Compound, Symmetry, Method, Remark, Top optical phonon [cm-1]
ordered In0.8Ga0.2Sb, R3m, PET-OMat-S (machine-learned potential), without LO-TO splitting, 191